formula; space group; functional; interband ε2 (3 eV); interband ε2 (5 eV)
FeNi2RhN; P4/mmm; r2SCAN; 14; 7.5